N substituting for one Co atom at a depth of 0.1 Å in Co/Si-terminated CoSi(100), structural relaxation displaces nitrogen from the site by rev-vdW-DF2 (remark: this method missed its lab check on pure metals; the clean slab may be magnetic) -> substitution energy ΔE_sub (N source: NH3 gas minus 3/2 H2, Co sink: bulk ferromagnetic Co) 1.04 eV
Ta in place of one Rh atom 1.2 Å below the Rh(110) surface by r2SCAN+rVV10 on rescaled rev-vdW-DF2 geometries (remark: the same calculation in rev-vdW-DF2 missed its lab check on pure metals) -> E_sub (Ta replacing Rh, solid Ta and Rh as references) -2.53 eV, seg. energy (ref. like site at depth 5.2 Å, negative favors this site) -0.31 eV
boron replacing one molybdenum atom 1.7 Å beneath the silicon-terminated (10-11) face of hexagonal MoSi2, structural relaxation displaces boron from the site by BEEF-vdW on rescaled rev-vdW-DF2 geometries (remark: the same calculation in rev-vdW-DF2 missed its lab check on pure metals) -> ΔE for host + BH3(g) → host with B in place of one Mo + 3/2 H2(g) + Mo(s) 1.83 eV
As in place of one Ir atom 0.6 Å below the Si-terminated IrSi(011) surface, axes b < a < c, As relaxes off the site by RPBE on rescaled rev-vdW-DF2 geometries (remark: the same calculation in rev-vdW-DF2 missed its lab check on pure metals) -> ΔE for host + AsH3(g) → host with As in place of one Ir + 3/2 H2(g) + Ir(s) 0.40 eV
Br substituting for one Si atom at a depth of 4.5 Å in Si-terminated CoSi2(111) by BEEF-vdW on rescaled rev-vdW-DF2 geometries (remark: the same calculation in rev-vdW-DF2 missed its lab check on pure metals; the thin clean slab is slightly more stable with its upper planes slid) -> Br_Si defect formation energy with chemical potentials fixed by gas-phase HBr minus ½ H2 for Br and the elemental solid for Si 3.40 eV, seg. energy (ref. like site at depth 6.1 Å, negative favors this site) -0.02 eV
Al_Si defect 0.5 Å beneath the Si/Ti-terminated (131) surface of C54 TiSi2, lattice parameters a < b < c by r2SCAN+rVV10 on rescaled rev-vdW-DF2 geometries (remark: the same calculation in rev-vdW-DF2 missed its lab check on pure metals) -> E_sub (Al replacing Si, solid Al and Si as references) 0.05 eV, seg. energy (ref. like site at depth 4.6 Å, negative favors this site) -0.35 eV
Sb in place of one Rh atom 0.5 Å below the Si-terminated MnP-type RhSi(011) surface, axes b < a < c, Sb relaxes off the site by rev-vdW-DF2 (remark: this method missed its lab check on pure metals; metastable, as the impurity lies lower away from the site) -> ΔE for host + SbH3(g) → host with Sb in place of one Rh + 3/2 H2(g) + Rh(s) -0.20 eV
phosphorus incorporated at one Si lattice site 0.5 Å beneath the Si-terminated (112) surface of WSi2 (tetragonal) by RPBE on rescaled rev-vdW-DF2 geometries (remark: the same calculation in rev-vdW-DF2 missed its lab check on pure metals) -> ΔE for host + PH3(g) → host with P in place of one Si + 3/2 H2(g) + Si(s) -0.27 eV, seg. energy (ref. like site at depth 4.4 Å, negative favors this site) -0.51 eV